Simulation summary

Within PBEsol, HgAsP [R3m] is found to have a lattice constant a of 3.393 Å, a lattice constant c of 21.30 Å, a density of 7.191 g/cm³, a mean distance to the nearest neighbour of 2.696 Å and a shortest distance between two atoms of 2.368 Å.
Within r2SCAN, Ti2Nb3Ru5 [C2/m] is found to have a lattice constant a of 13.68 Å, a lattice constant b of 4.350 Å, a lattice constant c of 5.376 Å, a density of 9.604 g/cm³, a mean distance to the nearest neighbour of 2.644 Å and a β of the conventional cell of 108.0 °.
P substituting for Se (site 2 of 2) in Zr3S3Se2Te [P3m1] (25% P) was studied in r2SCAN+D3(BJ), where its lattice constant a equals 3.721 Å, its lattice constant c equals 18.45 Å, its mean distance from the doped site to its 3 nearest neighbours equals 2.548 Å and its change in volume per atom equals -1.323 %.
Within r2SCANh, Hf4S5Te3 [Pm] is found to have a calculated widest gap near the Fermi level of 0.368 eV and a calculated gap between filled and empty levels of 0.368 eV.
The (1 0 0) surface plane of Sr2In3 [Fdd2] (11.3 Å film) was studied in HSE06 (remark: doubtful: it includes the strain energy of another functional's geometry), where its surface energy equals 0.66 J/m2.
Within r2SCAN, a neutral Mg vacancy (next to 1 In, 7 Mg and 5 Zn) in Mg3ZnIn [C2/m] (30-atom cell) is found to have a density of states within about 0.4 eV of the Fermi level of 0.349 states/eV per atom.
Within PET-OMat-S (machine-learned potential), Zr6Co6Li2Ni [Immm] is found to have a bulk modulus of 118 GPa.
Within N12, a (001) surface slab of SrNi4P2 (about 9 Å thick (on the ordered crystal's own axes)) is found to have a work function of 3.26 eV.
A neutral Hf monovacancy (V_Hf) (3-fold site) in Hf3C2Sb [P63/mmc] (48-atom cell, from the pure elements) was studied in r2SCAN, where its defect formation energy equals 3.85 eV.
Within r2SCAN, Mg substituting for Ca in Ca2CuO3 [Immm] (1 in 10) is found to have a density of states within about 0.4 eV of the Fermi level of 0.127 states/eV per atom.
A Pt dopant on a Pd site (Pt_Pd) in Sc4Ru3Pd [P4/mmm] (1 in 4) was studied in SevenNet-0 (machine-learned potential), where its substitution energy equals -0.80 eV.
A Mo dopant on a Zr site (Mo_Zr) in Al4Zr2C5 [R-3m] (1 in 6) was studied in r2SCAN, where its density of states within about 0.4 eV of the Fermi level equals 0.187 states/eV per atom.
A neutral Y vacancy (20-fold site) in Y3Ir7B2 [C2/m] (36-atom cell) was studied in PBEsol, where its density of states within about 0.4 eV of the Fermi level equals 0.767 states/eV per atom.
Within HSEsol, ScRh3B4 [P63/m] is found to have a density of states within about 0.4 eV of the Fermi level of 0.131 states/eV per atom.
The (11-20) surface plane of Ba6Pd2Zn [P-31m] (3.9 Å film) was studied in r2SCAN, where its density of states within about 0.2 eV of the Fermi level equals 1.006 states/eV per atom.
Within WC, the (1 1 0) surface plane of chalcopyrite CuBSe2 [I-42d] (5.6 Å film) is found to have a calculated smallest direct gap of 1.146 eV.